Crystal & Space group & System & Method & Remark & Result & experiment \\
\hline
CaLa2O6Sn & R-3, #148 & - & SevenNet-l3i5 (machine-learned potential) & - & formation energy -2.83 eV per atom & - \\
NiO3Ti & R3c, #161 & - & mBJ & - & largest spin moment on one atom 1.734 μB & NiO3Ti (ilmenite, R-3): ordered moment = 2.25 μB (for Ni) \\
Al5P2As3 & R3m & +1% biaxial strain in the (0001) plane, other dimensions held & PBE & without LO-TO splitting & highest zone-center phonon frequency 434 cm⁻¹ & - \\
AuCu3-type In3Y & - & - & r2SCAN & without LO-TO splitting & highest zone-center phonon frequency 164 cm⁻¹ & - \\
Cd2Se2SnTe & P3m1, #156 & - & rev-vdW-DF2 & - & computed band gap 0.00 eV & - \\
B2 AuCd & Pm-3m, #221 & - & r2SCAN & - & density of states within about 0.2 eV of the Fermi level 0.236 states/eV per atom; mean Fermi velocity 15.82 10⁵ m/s & - \\
Mg2O3Zn & P-3m1, #164 & uniaxial strain ∥ [0001]: +1% & PBE & - & volume 9.8 Å³ per atom & - \\
MgTiS3 & Cm & - & PBEsol & - & formation energy -1.29 eV per atom & - \\
stannite CuGaS4Zn2 & - & - & PBE+D3(BJ) & - & hole mass (harmonic mean over directions) 0.440 m_e & - \\
O6SiTiZn2 & R3, #146 & - & MACE-MPA-0 (machine-learned potential) & - & shear modulus (Hill average) 104.5 GPa; Young's modulus (Hill average) 267.9 GPa; elastic constant C11 393.0 GPa; elastic constant C12 165.4 GPa; elastic constant C13 113.7 GPa; elastic constant C33 301.2 GPa & - \\
AlSe4V & Cmmm, #65 & at p = 5 GPa & LDA & - & lattice constant a 8.082 Å; lattice constant b 8.309 Å; lattice constant c 3.458 Å; density 5.631 g/cm³; mean distance to the nearest neighbour 2.393 Å; mean distance from the Al site to its 6 nearest neighbours 2.425 Å & - \\
Nb3O8Ti & C2/m, #12 & (001)-plane biaxial strain: -1.5% & PBE & - & volume 11.6 Å³ per atom & - \\
N8Si3Zr3 & R-3m, #166 & - & PET-OMat-S (machine-learned potential) & - & formation energy -0.98 eV per atom & - \\
N3Ta5W & Cm, #8 & (100)-plane biaxial strain: -3% & PBE & - & volume 12.8 Å³ per atom & - \\
ordered EuS0.5Te0.5 & P4/mmm, #123 & - & LAK & - & net magnetic moment 3.50 μB per atom & - \\
In2GeHfO7 & Cm & - & MACE-MPA-0+D3(BJ) (machine-learned potential) & - & formation energy -2.28 eV per atom & - \\
ZrTiO4 & Cmmm & -0.5% biaxial strain in the (001) plane & PBEsol & - & lattice constant a 6.608 Å; lattice constant b 6.673 Å; lattice constant c 3.118 Å; density 4.905 g/cm³; mean distance to the nearest neighbour 1.981 Å; shortest distance from Ti to its first shell of neighbours 1.944 Å & unstrained ZrTiO4 (orthorhombic, Pbcn): density = 5.06 g/cm³ \\
CdGeN2 & P3m1, #156 & - & PBE & - & density of states within about 0.2 eV of the Fermi level 0.111 states/eV per atom; mean Fermi velocity 1.777 10⁵ m/s & - \\
MoSeTe & R3m, #160 & - & PBE0@PBE & - & computed smallest direct gap 2.508 eV & - \\
Cu2GeTe4Zn & I-4, #82 & ε_biax = +1.6% in the (001) plane, all other strains zero & r2SCAN & - & energy relative to the unstrained cell 4.921 meV/atom; mean in-plane stress, positive in tension 1.751 GPa & - \\
C15 TaV2 & Fd-3m, #227 & uniaxial strain ∥ [111]: +1.6%, transverse dimensions constant & PET-OMat-S (machine-learned potential) & - & energy relative to the unstrained cell 2.715 meV/atom; uniaxial stress, positive in tension 3.527 GPa & - \\
Na2NbO6Ta & R3, #146 & - & AM05 & doubtful: it includes the strain energy of another functional's geometry & formation energy -2.53 eV per atom & - \\
AlBNSb & P-6m2, #187 & - & LDA & doubtful & shear modulus (Hill average) 43.21 GPa; Young's modulus (Hill average) 108.0 GPa; elastic constant C11 343.8 GPa; elastic constant C12 138.7 GPa; elastic constant C13 9.44 GPa; elastic constant C33 30.46 GPa & - \\
Si2TiW & Pm, #6 & uniaxial strain ∥ [100]: +1.6% & PBEsol & - & density of states within about 0.4 eV of the Fermi level 0.565 states/eV per atom; energy relative to the unstrained cell 3.891 meV/atom; uniaxial stress, positive in tension 5.507 GPa & - \\